| Compound | Space group | Case | Theory | Result |
|---|---|---|---|---|
| Ti$_{4}$Hg$_{2}$N | Fd$\bar{3}$m, cubic | - | r2SCAN+rVV10 | mean atomic volume 15.5 Å^3/atom |
| Ni4Ge3Si | P21/m | (011) surface, no spin | r²SCAN | surface formation energy 1.58 J m-2 |